Simulation summary

At the LDA level, TiSi2C3 (I-4m2) (+0.75% uniaxial strain along [001]) shows a volume of 11 Å³/atom. At the PBEsol level, H1 In1 Si1 Sr1 (P3m1) (remark: doubtful) shows a static dielectric constant of 24. At the optB88-vdW level, S1 Zr1 (P4/nmm) ((110) in-plane biaxial strain of -0.8%) (remark: doubtful) shows a mean Fermi velocity of 4.732 10⁵ m/s. According to PBEsol, Al2 Pt1 Ru3 Ti2 (I$\bar{4}$m2) has a lowest optical phonon at the zone centre (negative if imaginary) of 134.0 cm⁻¹. According to PBEsol, Bi3 Br2 I1 Sr6 (C2/m) has a mean electron effective mass of 0.14 m_e. At the r2SCAN level, Ag1 Cd2 Ga1 S2 Se2 (Fmm2) (remark: doubtful) shows a static dielectric constant of 10. According to PBEsol, Mo5 Nb1 W2 (C2/m) has a volume of 16 Å³/atom. At the r2SCAN level, SrInP (P3m1) shows a calculated band gap of 0.8 eV. At the vdW-DF-cx level, Al2 Au1 Pt1 (Fm$\bar{3}$m) shows a density of states within about 0.2 eV of the Fermi level of 0.262 states/eV per atom and a mean Fermi velocity of 11.16 10⁵ m/s. According to PBEsol, Pd1 Se1 Te1 (P3m1) has a density of states within about 0.4 eV of the Fermi level of 0.445 states/eV per atom. According to PET-OMAD-S (machine-learned potential), Ge1 Mg6 O8 (Fm$\bar{3}$m) has a bulk modulus of 142 GPa. At the HSE06 level, Cd4 S1 Se2 Te1 (I$\bar{4}$2m) shows a formation energy of -0.7 eV/atom. At the HSE06 level, TiRuAl2 (F-43m) shows a lowest optical phonon at the zone centre (negative if imaginary) of 193.9 cm⁻¹. At the MACE-MPA-0 (machine-learned potential) level, Nb2 Ti1 V1 (F$\bar{4}$3m) shows a shear modulus (Hill average) of 8.27 GPa, a Young's modulus (Hill average) of 24.29 GPa, an elastic constant C11 of 176.2 GPa, an elastic constant C12 of 101.1 GPa, an elastic constant C44 of 0.68 GPa and a Poisson's ratio (Hill average) of 0.468. According to PBEsol, Ag2 Cl6 Sn1 Sr1 (R3) has a lowest optical phonon at the zone centre (negative if imaginary) of 43.44 cm⁻¹, a mean electronic relative permittivity of 4.082, a long-wavelength refractive index (mean over directions) of 2.021 and a birefringence (extraordinary less ordinary index) of -0.038. At the LDA level, Mo4 Ta1 W1 (Cmmm) shows a volume of 15 Å³/atom. According to MACE-MPA-0 (machine-learned potential), Ni1 Pd2 Sn1 (P4/mmm) has a lowest optical phonon at the zone centre (negative if imaginary) of 98.75 cm⁻¹. At the HSEsol level, Fe7 Pt2 (P$\bar{3}$1m) (remark: doubtful: the cells may be in different spin or electronic states, so their differences needn't come from the stated change) shows a volume of 13 Å³/atom. At the HSEsol level, Pt4 S3 Se3 Te2 (P3m1) (constrained to the Hf$_4$S$_3$Se$_3$Te$_2$ lattice) (remark: doubtful: the gap is so narrow that the bands may be crossed or inverted) shows a calculated band gap of 0.1 eV. At the r²SCAN+rVV10+SOC level, S3 Te1 V1 Zr1 (P3m1) shows a net magnetic moment of 0.2 μB/atom. At the PBEsol level, Hf1 Mo1 N4 Ti2 (Pmmm) shows a density of states within about 0.2 eV of the Fermi level of 0.471 states/eV per atom, a shear modulus (Hill average) of 151.3 GPa, a Young's modulus (Hill average) of 388.5 GPa, a Poisson's ratio (Hill average) of 0.284, a longitudinal speed of sound in a polycrystal of 7.547 km/s and a transverse speed of sound in a polycrystal of 4.145 km/s. According to AM05, As2 Ca1 Li2 (P$\bar{3}$m1) (constrained to the CaCu$_2$As$_2$ lattice) has a density of states within about 0.2 eV of the Fermi level of 0.760 states/eV per atom. At the r2SCAN level, Ba1 In3 Sb1 (I4mm) shows a calculated band gap of 0.0 eV. According to OFR2, hP12-WB$_2$ has a density of states within about 0.4 eV of the Fermi level of 0.271 states/eV per atom.